Computed values

When Mn substituting for Ru in RuH [Fm-3m] (1 in 16) is calculated with HSE12 (remark: doubtful: the cell isn't fully relaxed), the density of states within about 0.4 eV of the Fermi level is 0.364 states/eV per atom, the spin polarisation near the Fermi level is -13.64 %, the net spin moment of the cell is 2.484 μB and the largest spin moment on one atom is 3.933 μB.
We ran GGA-PBEsol on K2NaCdF6 [I4/m] (remark: doubtful: the average over energy may be far from the value at the Fermi level itself, and can even change the other way) and found that its density of states within about 0.4 eV of the Fermi level is 0.566 states/eV per atom.
We ran r²SCAN on Ti2Nb3CN4 [P-6m2] and found that its density of states within about 0.4 eV of the Fermi level is 0.443 states/eV per atom.
When a neutral missing Al atom (VAl) (next to 4 Ag and 8 Al) in AgAl [C2/m] (24-atom host supercell) is calculated with HSEsol, the density of states within about 0.4 eV of the Fermi level is 0.259 states/eV per atom.
When Ni substituting for Co in Ti2MnRh2CoAl2 [P-4m2] (1 in 4) is calculated with TASK (remark: doubtful: the average over energy may be far from the value at the Fermi level itself, and can even change the other way), the density of states within about 0.4 eV of the Fermi level is 0.383 states/eV per atom.
When substitutional Sn on the Ga site (SnGa) in MnGaGe [P4/nmm] (1 out of 8) is calculated with r2SCAN+rVV10, the density of states within about 0.4 eV of the Fermi level is 0.442 states/eV per atom, the spin polarisation near the Fermi level is -26.57 % and the largest spin moment on one atom is 3.439 μB.
We ran WC on Hf2ZrVMn2Si4 [Cm] and found that its density of states within about 0.4 eV of the Fermi level is 0.775 states/eV per atom.
We ran TM on neutral antisite Zn on the Sr sublattice (ZnSr) (7-fold site) in Sr<sub>3</sub>Zn<sub>3</sub>Al [P-1] (28-atom host supercell) and found that its density of states within about 0.4 eV of the Fermi level is 0.669 states/eV per atom.
When a neutral Nb-on-Mo antisite (next to 3 S and 3 Se) in Nb2Mo3S7Se3 [Cm] (45-atom cell) is calculated with r2SCAN+D3(BJ) (remark: doubtful: the average over energy may be far from the value at the Fermi level itself, and can even change the other way), the density of states within about 0.4 eV of the Fermi level is 0.324 states/eV per atom.
When a neutral missing Sb atom (VSb) in Ba<sub>5</sub>Sb<sub>3</sub> [P6<sub>3</sub>/mcm] (32-atom host supercell) is calculated with GGA-PBEsol, the density of states within about 0.4 eV of the Fermi level is 0.689 states/eV per atom.
When substitutional Pt on the Pd site (PtPd) (next to 6 Au and 6 Pd) in Pd<sub>5</sub>Au<sub>6</sub> [C2/m] (1 out of 15) is calculated with GGA-PBEsol, the density of states within about 0.4 eV of the Fermi level is 0.795 states/eV per atom.
We ran BLYP on AgCu2I4 [I-4] and found that its density of states within about 0.4 eV of the Fermi level is 0.763 states/eV per atom.
We ran LDA on potassium-site rubidium in K₂ScRuO₆ [Fm3̄m, no. 225] (1 in 8) and found that its density of states within about 0.4 eV of the Fermi level is 0.364 states/eV per atom.
When a neutral missing Ga atom (VGa) in CuGaAl [P4/nmm] (24-atom host supercell) is calculated with r²SCAN, the density of states within about 0.4 eV of the Fermi level is 0.323 states/eV per atom.
We ran HSE06+D3(BJ) on substitutional Sn on the Pt site (SnPt) in PtTe [R-3m] (dopant: Sn, 7.14%) and found that its density of states within about 0.4 eV of the Fermi level is 0.361 states/eV per atom.
When Mg<sub>2</sub>Zr<sub>6</sub>Co<sub>3</sub>Ru<sub>5</sub> [Pm] is calculated with SOGGA, the density of states within about 0.4 eV of the Fermi level is 0.420 states/eV per atom.
We ran BEEF-vdW on Zr<sub>4</sub>InTe<sub>8</sub> [R-3m] and found that its density of states within about 0.4 eV of the Fermi level is 0.436 states/eV per atom.
We ran GGA-PBEsol on Mn<sub>3</sub>Re<sub>3</sub>Cd<sub>2</sub>Ge<sub>4</sub> [Cmmm] and found that its density of states within about 0.4 eV of the Fermi level is 0.741 states/eV per atom, its spin polarisation near the Fermi level is -3.87 %, its shear modulus (Hill average) is 75.97 GPa, its Young's modulus (Hill average) is 194.1 GPa, its highest zone-centre vibration of the computed cell is 296.9 cm⁻¹ and its largest spin moment on one atom is 2.807 μB.
We ran GGA-PBEsol on C substituting for N in HfN [P63/mmc] (1 in 24) and found that its density of states within about 0.4 eV of the Fermi level is 0.243 states/eV per atom.
We ran GGA-PBEsol on substitutional F on the N site (FN) (site 4 of 4) in HfZr<sub>7</sub>N<sub>8</sub> [C2/m] (1 out of 24) and found that its density of states within about 0.4 eV of the Fermi level is 0.332 states/eV per atom.
We ran GGA-PBEsol on substitutional Ca on the Ta site (CaTa) in Ta<sub>2</sub>AlC MAX phase [P6<sub>3</sub>/mmc] (1 out of 16) and found that its density of states within about 0.4 eV of the Fermi level is 0.304 states/eV per atom.
We ran r2SCAN+SOC on Pt2NiSi4 [R-3m] and found that its density of states within about 0.4 eV of the Fermi level is 0.327 states/eV per atom.
We ran rSCAN on Li substituting for Au (site 2 of 3) in Pd2Au5Zn [Pbam] (10% Li) and found that its density of states within about 0.4 eV of the Fermi level is 0.243 states/eV per atom.
We ran r²SCAN on a neutral interstitial H atom (H<sub>i</sub>) in PtAuGa<sub>2</sub> [P-3m1] (36-atom host supercell) and found that its density of states within about 0.4 eV of the Fermi level is 0.330 states/eV per atom.